Compound; Space group; Case; Functional; Remark; Result
a bilayer of WSiGeN4 (N-Si-N-W-N-Ge-N from the bottom) on MoSi2N4 sliding from AbBcBbA BaAcAaB to AbBcBbA CbBaBbC stacking; -; sites lettered from the bottom, anions in capitals, strained to a common lattice; r2SCAN+rVV10; not checked against measurements; "interlayer binding energy (in AbBcBbA BaAcAaB stacking) 29.81 meV/Å²; sliding barrier (out of AbBcBbA BaAcAaB stacking) 44.97 meV per unit cell; sliding barrier per area (out of AbBcBbA BaAcAaB stacking) 6.102 meV/Å²; sliding barrier (out of AbBcBbA CbBaBbC stacking) 0.60 meV per unit cell; peak interlayer shear stress (out of AbBcBbA BaAcAaB stacking) 1275 MPa"
gas-phase dissociative ionization e⁻ + GeMe3(OMe) → GeMe3⁺ + OCH3 + 2 e⁻; -; -; CCSD(T)//ωB97X-D3(BJ); not checked against measurements; E_th (thermochemical, 0 K) 10.46 eV
subsurface interstitial N under the Al-terminated NiAl(100) surface; -; the most weakly bound atom of an adsorbed layer of 10.6 N atoms/nm² (7 per cell), with the others left on the surface, most stable site 2.15 to 4.3 Å deep; rev-vdW-DF2; this method missed its lab check on pure metals; energy referenced to nitrogen adsorbed on the surface 2.85 eV
Cu substituting for W at the (112)[1-10] symmetric tilt grain boundary in C11b WSi2; -; substituting on the most open W site, one solute atom per 0.82 nm²; r2SCAN; not checked against measurements; bulk-to-segregation-site energy difference for the solute, substitutional in bulk WSi2 as reference (negative = exothermic segregation) -0.38 eV
hydroxylated (0001) surface of α-Al2O3 with a bridging OH density of 15.3 nm⁻²; -; "C atom (in a molecule with no bond to the surface; bonded to 3 H and C) of intact adsorbed BuNH2, surface concentration Γ = 0.73 nm⁻²"; r2SCAN ΔSCF on r2SCAN+rVV10 geometries; not checked against measurements; "core-level C 1s binding-energy shift (relative to C bonded to 3 H and C in gaseous BuNH2) -0.83 eV; initial-state part of the C 1s shift (relative to C bonded to 3 H and C in gaseous BuNH2) -0.01 eV; final-state (screening) part of the C 1s shift (relative to C bonded to 3 H and C in gaseous BuNH2) -0.82 eV"
oxygen vacancy in amorphous indium–gallium oxide (In:Ga atomic ratio 3:1); -; site-averaged (8 sites), O site coordinated by 3 In + 1 Ga, E_F = E_CBM, reference ½O2; HSE06; "a learned potential made the glass; not checked against measurements"; defect formation energy, q = +2 2.72 eV
a-Ga-Zn-O (cation ratio Ga:Zn = 5:1); -; "Ga atom (bonded to 5 O; 3.88 Å from the defect) at interstitial H (charge -1; as H on metal; nearest metals Ga at 1.6 Å, Ga at 1.6 Å, Ga at 2.9 Å, Ga at 3.0 Å and Ga at 3.3 Å)"; r2SCAN; "such values missed their lab check; a learned potential made the glass; usually not the lowest form at this charge"; "C_Q (e²qQ/h) of ⁷¹Ga -15.3 MHz; asymmetry parameter of the nuclear quadrupole interaction 0.76"
the reaction SiFN(CH3)2* → SiN(CH3)2* + F* on Ni/Si-terminated NiSi(010) (axes b < a < c); -; -; RPBE//rev-vdW-DF2; not checked against measurements; energy of reaction with all species adsorbed separately 0.17 eV
a-In-Ga-O (cation ratio In:Ga = 2:1); -; "O atom (bonded to 2 In and 2 Ga; 2.85 Å from the defect) at an O vacancy holding two H (charge 0; as two H on metals; the missing O was bonded to 1 In and 2 Ga; nearest metals Ga at 1.9 Å, Ga at 2.0 Å, In at 2.5 Å, In at 3.1 Å and In at 3.3 Å)"; LAK on r2SCAN geometries; "such values missed their lab check; a learned potential made the glass"; C_Q(¹⁷O) -2.42 MHz
O vacancy near the interface of m-HfO2(001) on a-SiO2; -; 0.5 Å into the monoclinic HfO2 from interface 2, total charge 0, reaction: the O vacancy + H2 → 2 H on its cations; HSE06; "one path at one site in one model; the start is hardly a minimum; not checked against measurements"; "energy barrier from the initial state to the transition state 0.02 eV; energy of the final state relative to the initial state -2.39 eV"
o-hafnia; Pca21; C–Si complex (C_{O}–Si_{Hf}), charge +1, spin 1/2, on the O site with 4 Hf at a mean 2.18 Å, about C1 symmetry, nucleus: Hf with 7 O at 2.03 to 2.27 Å, 3.47 Å from the atom with the most spin; DD-PBE0 on HSE06 geometries; the electron may be partly the host's own; Voronoi atomic spin population ρ 0.010 electrons
a-Ga-Zn-O (cation ratio Ga:Zn = 2:1); -; "O atom (bonded to 2 Ga and 1 Zn; to 2 Ga without the defect; 3.61 Å from the defect) at an O vacancy (charge 0; the missing O was bonded to 2 Ga and 1 Zn; nearest metals Ga at 1.5 Å, Ga at 1.6 Å, Zn at 3.3 Å, Ga at 3.3 Å and Ga at 3.5 Å)"; HSE06 on r2SCAN geometries; "such values missed their lab check; a learned potential made the glass"; C_Q(¹⁷O) 6.37 MHz
bilayer van der Waals heterostructure of MgBr2 on GaSe in the antiparallel AbbA CbA configuration; -; site order bottom to top, uppercase = anion, coherently strained layers; r2SCAN+rVV10; not checked against measurements; calculated E_gap 2.35 eV
tantalum disilicide (TaSi2); P6222; migration of the In interstitial; r2SCAN; -; "QTAIM (Bader) net atomic charge of In at the saddle point -0.29 e; local magnetic moment on In in the transition state 0 Bohr magnetons; defect relaxation volume in the saddle-point configuration 29.2 Å^3; shortest In–Si separation in the transition-state geometry 2.37 Å; shortest In–Ta separation in the transition-state geometry 2.62 Å"
clean InAs(001)-β2(2×4); -; neutral Si atom on In's site, 2.96 nm² surface cell; RPBE//r2SCAN+rVV10; r2SCAN+rVV10 missed its lab check; "segregation energy L6 → L2 (4-fold), negative = favourable -0.04 eV; ΔE_seg from atomic layer 6 to a threefold site of atomic layer 2 (top layer = 1), negative if favourable 0.31 eV; fourth-layer segregation energy, referenced to the sixth layer, negative if favourable -0.13 eV"
amorphous GeSe2; -; one Xe atom, at one cell's bottleneck, centred 2.17 Å from the nearest atom of the undisturbed glass, closest contact Xe to Se 3.50 Å, at the transition state; r2SCAN+rVV10; "a learned potential made the glass; the top is approximate, as no saddle converged"; "highest harmonic frequency of the guest (host atoms fixed) 90 cm-1; 2nd largest harmonic wavenumber of the guest species with the host immobilized 60 cm-1"
Rh(CH2CHCH) adsorbed on Al/Rh-terminated RhAl(110) precovered with 11.9 Al per nm²; -; 1.01 nm² cell; rev-vdW-DF2; "this method missed its lab check on clean surfaces; it binds differently on the clean surface"; ΔE_ads relative to the clean surface (positive = weaker adsorption) -2.48 eV
monoclinic zirconium dioxide; -; Ga–vacancy complex (Ga_{Zr}–Va_{O}), net charge -3, at the O lattice position having 3 Zr atoms 2.05 to 2.16 Å away; r2SCAN; -; "q_Bader(O) for one atom 3.1 Å from the defect center -1.38 e; q_Bader(O) for one atom 3.2 Å from the defect center -1.32 e; Bader charge on a single O atom at 3.3 Å from the defect centre, the lower of 2 distinct values there -1.40 e; 3-atom average QTAIM charge for the higher-valued of 2 kinds of O site 3.3 Å from the defect centre -1.32 e; average Bader charge of 2 O atoms 3.5 Å from the defect center -1.31 e; q_Bader(Zr) for one atom 3.7 Å from the defect center 2.47 e"
InGaAs2; -; recoiling Ga atom, CuAu-ordered zinc blende structure, bonded to 4 As, 144-atom cell at 0 K, kicked about 3° off [001], 55° from pointing at a bonded neighbour, on a line that passes 1.9 Å from the As atom 4.6 Å ahead, one trajectory after a recoil of 14.3 eV; r2SCAN molecular dynamics; -; distance of the primary knock-on atom (PKA) from its initial position at 652.35 fs 5.55 Å
O3 at the H-terminated 4H-SiC(000-1) surface, one H atom per topmost C; -; non-dissociative adsorption, θ = 1.02 nm⁻²; rev-vdW-DF2//r2SCAN+rVV10; "not checked against measurements; the gap nearly closes, so it's sensitive to the cell and method"; ΔE_ads (negative means binding) -0.58 eV
cubic Y2O3; Ia-3; Ca on Y's site next to Hf on Y's site, in its lowest form at each charge; HSE06; "the supercell may bias an open shell's anisotropy; unreliable, as a carrier is only weakly bound; not checked against measurements"; "CTL (0/-1) referenced to the valence band edge, cell volume changed hydrostatically by -1.5% 5.463 eV; CTL (0/-1) referenced to the valence band edge, cell volume changed hydrostatically by +1.5% 5.374 eV; thermodynamic transition level 0/-1 above the valence band edge for -2% biaxial strain on (001), in the most stable defect orientation 5.459 eV; thermodynamic transition level 0/-1 above the valence band edge for +2% biaxial strain on (001), in the most stable defect orientation 5.315 eV; ε(0/-1) − E_VBM for the lowest-energy orientation under [110] uniaxial stress at -1% strain 5.428 eV; ε(0/-1) − E_VBM for the lowest-energy orientation under [110] uniaxial stress at +1% strain 5.403 eV"
a-InGaZnO (In:Ga:Zn = 2:1:2) with one O atom replaced by F; -; averaged across sites; DD-PBE0; "a learned potential made the glass; not checked against measurements; some of the neutral vacancies are shallow in r2SCAN, and may ionise in a larger cell"; Fermi level, counted upwards from the conduction band minimum, at which the ion takes two electrons and parts into a neutral O vacancy and a distant ion (charge +1) 0.40 eV
the reaction Si3H8* → SiH3SiHSiH3* + H* on Si/Ti-terminated Ti5Si3(0001); -; -; harmonic transition-state theory on optB88-vdW//rev-vdW-DF2; "the same calculation in rev-vdW-DF2 missed its lab check on barriers; the program warned about an electronic state; it probably has a faster way to split"; "log10 of the forward rate coefficient in s⁻¹ at 200 °C 10.5; log10 of the forward rate coefficient in s⁻¹ at 300 °C 11.0; log10 of the forward rate coefficient in s⁻¹ at 400 °C 11.3; common logarithm of the rate constant of the back reaction in s⁻¹ per site, at 300 °C and unit coverages -2.0; log10 γ at 300 °C, γ = reaction probability per gas-surface collision 0.0"
TiN(111)/orthorhombic Hf0.5Zr0.5O2/TiN(111) stack with 5.6 additional O atoms per nm²; -; "O atom (bonded to 2 Hf at 2.02 to 2.15 Å and 1 Zr at 2.03 Å; 3.1 Å from the defect's centre; 4.2 Å into the orthorhombic Hf0.5Zr0.5O2 from the electrode's outer plane that the polarization points away from) at Si on Zr's site (3.2 Å into the orthorhombic Hf0.5Zr0.5O2 from the electrode's outer plane that the polarization points away from) in a stack"; PBEsol ΔSCF on r2SCAN geometries; "atoms' shifts narrowly missed their lab check; one small model of the interface; the oxide has a head-to-head domain wall; the shift's zero is unsure by a few tenths of an eV"; "O 1s core-level shift from the average 3–5.5 Å-from-metal line of undefected orthorhombic Hf0.5Zr0.5O2 -0.60 eV; initial-state part of the O 1s shift (relative to the mean line 3 to 5.5 Å from the metal in the orthorhombic Hf0.5Zr0.5O2 without the defect) -0.72 eV; final-state (screening) part of the O 1s shift (relative to the mean line 3 to 5.5 Å from the metal in the orthorhombic Hf0.5Zr0.5O2 without the defect) 0.12 eV"
a-In-Zn-O (cation ratio In:Zn = 5:1); -; "O atom (bonded to 3 In; to 4 In without the defect; 3.98 Å from the defect) at interstitial H (charge -1; as a hydroxyl; nearest metals In at 2.6 Å, In at 2.7 Å, In at 2.7 Å, In at 3.0 Å and In at 3.1 Å)"; r2SCAN; "not checked against measurements; a learned potential made the glass; it may ionize in a larger cell; metals trap two of the electrons, and in HSE06 such forms are almost never as stable as charge +1; includes a lasting rearrangement of the glass; without the cell's charged background, about 0.2 eV higher per unit of positive charge; with the core hole its sign may differ"; "initial-state O 1s core-level binding energy shift relative to the O average in the defect-free film -0.11 eV; change in the atom's initial-state O 1s binding energy on introducing the defect 0.11 eV"
CH* → C* + H* on O-precovered Ir(111) (9.7 O atoms/nm²); -; surface cell area 1.03 nm²; harmonic transition-state theory on rev-vdW-DF2; "this method missed its lab check on clean surfaces' barriers; the layer rearranges into a higher form than its reference, and a lower one may exist; the barrier may be too high, as the path starts above the reactants' lowest state; the search may have missed a lower arrangement of the layer"; "log10 of the forward rate coefficient in s⁻¹ at 200 °C -3.1; log10 of the forward rate coefficient in s⁻¹ at 300 °C -0.2; log10 of the forward rate coefficient in s⁻¹ at 400 °C 1.9; common logarithm of the rate constant of the back reaction in s⁻¹ per site, at 300 °C and unit coverages 12.3"
Ge4SeS3; P-1; Ni on Ge's site, an ordered alloy, on the 2i site with 3 S neighbours at a mean 2.44 Å, in the growth that favours it most, with chemical potentials relative to the elements of -0.74 eV for Ni and 0 eV for Ge; r2SCAN+rVV10 with HSE06 band edges; not checked against measurements; "E_form at the VBM (q = 0) 1.27 eV; E_form at the VBM (q = -1) 1.84 eV; E_form at the VBM (q = -2) 3.09 eV; energy of defect formation with the Fermi level at the gap centre 1.03 eV"
amorphous SiO2 with 2.1 OSiMe3 and 2.1 OH per nm²; -; "surface O atom (bonded to H and Si, and to Mo of the adsorbate; donating an H bond to O; 3.0 Å below the adsorbate-free surface's top heavy atom) beside intact adsorbed MoF6, coverage 0.69 per nm²"; PBEsol ΔSCF on r2SCAN+rVV10 geometries; "its lab check passed, but had no case like this; one small patch, and a learned potential made the glass; the surface is metastable, as it has a lower form; at best metastable, as a reacted form is lower"; "O 1s core ionization energy (relative to the vacuum level of the surface with no adsorbate, calibrated using one experimental peak) 538.37 eV; O 1s BE shift from the substrate signal 0.82 eV"
intermediate complex on the reactant side of the transition state for the gas-phase insertion MoF5 + SiF2 → Mo(SiF3)F4; -; S = 1/2; r2SCAN-D4//ωB97X-D3(BJ); not checked against measurements; H_rel (298 K, separated reactants as zero) -67.7 kJ/mol
Al-doped m-ZrO2 (P21/c, 12.5% cation substitution, 3.12% of O sites vacant for charge compensation, dopants filling successive cation planes normal to the polar-phase c axis); -; Zr28Al4O62 supercell, cell shape and volume relaxed to zero stress; r2SCAN+rVV10; "not checked against measurements; the monoclinic phase is strongly distorted"; ⟨ε_∞⟩ 4.61
wurtzite AlN co-doped with Mg (16.7% of cation sites) and Ti (16.7% of cation sites); -; (0001) film, biaxial strain ε = -3%, one Al32Mg8Ti8N48 quasirandom cell, lowest-lying unconstrained +P to −P path found, 48 f.u.; HSE06 on r2SCAN+rVV10 geometries; -; calculated E_gap (at the transition state) 2.75 eV
β-Si3N4(10-10) with NH2 and NH coverages of 4.5 and 4.5 nm⁻²; -; band of the wag of NH2 bonded to Si (one mode per cell) at the reacting site after the step N-H* + SiMe3(NMe2) → N-SiMe3* + HNMe2, cell area 1.3 nm²; PBEsol; "such values missed their lab check in r2SCAN+rVV10; the product may have lower forms; less sure, as it couples to atoms that were held"; harmonic vibrational wavenumber ν̃ 714 cm-1